Simulation summary

Crystal; Space group; Functional; Remark; Volume [A^3/atom]
LuWO4; Cmmm, No. 65; PET-OMAD-S (machine-learned potential); doubtful: it relaxed to a cell whose proportions differ from the given one's by over 8%; 13
NiWSb2; P63/mmc, No. 194; HSE06 hybrid DFT; -; 18